Y2Pt2In (Immm) | PBEsol | volume: 21 Å³/atom
Sc3Ni2Cd (P4/mmm, no. 123) | SevenNet-l3i5 (machine-learned potential) | volume: 18 Å³/atom